Calculated properties

crystal  symmetry  case  method  result
příbramite (copper antimony diselenide)  Pnma, orthorhombic  -  DFT (PBE)  crystal density 5.80 g cm⁻³; formation energy ΔE_cp relative to the most competing phases -2 meV/atom; cohesive energy per atom 3.07 eV atom⁻¹
Pb7PtI16  C2/m  no spin  rev-vdW-DF2  calculated direct gap E_g^dir 1.31 eV